{"formula": "the gas-phase abstraction GeCl4 + H → GeCl3 + HCl", "xc": "ωB97X-D3(BJ)", "ΔS of reaction at 1 bar and 298 K [J/(mol K)]": 59.7, "vibrational zero-point term in Δ_rH [kJ mol⁻¹]": 12.6}
{"formula": "clean Si-Co-Si trilayer-terminated CoSi2(111) with adsorbed SO2", "case": "undissociated, 0.91 molecules/nm²", "xc": "rev-vdW-DF2", "remark": "not checked against measurements", "E_ad (negative values indicate attraction to the surface) [eV]": -2.22}
{"formula": "capacitor at V = 0 (film: wurtzite Al0.67Sc0.33N (0001), both electrodes: TiC (111) with C termination)", "case": "8 cation planes thick, ordered alloy with zigzag chains of the rarer cation, rock-salt TiC strained to fit the film, single domain, at the interface that the polarization points away from", "xc": "r²SCAN+rVV10", "remark": "not checked against measurements; the electrode is strained by up to 7.1%; an electrode reconstructed; an interface reacted", "density of atomic contacts across the interface between film-side Sc and electrode-side Ti [per nm²]": 10.9, "shortest Sc(film)–Ti(electrode) distance [angstrom]": 2.99, "⟨d⟩ of Sc(film)–Ti(electrode) contacts [angstrom]": 3.33}
{"formula": "W5Si3 (pentatungsten trisilicide)", "sg": "I4/mcm, #140", "case": "at stoichiometry", "xc": "PBEsol + transition-state theory with r²SCAN vibrations", "remark": "the same calculation in r2SCAN missed its lab check on diffusion in compounds; leaves out a mechanism that could be faster; a lower path may exist", "diffusion activation energy Q of W in the c direction at 300 °C (net atomic transport, not tracer) [eV]": 3.38, "log10 D_W (cm²/s) at 100 °C, ∥ c, net transport, not tracer": -46.8, "log10 D_W (cm²/s) at 300 °C, ∥ c, net transport, not tracer": -30.9, "log10 D_W (cm²/s) at 400 °C, ∥ c, net transport, not tracer": -26.5}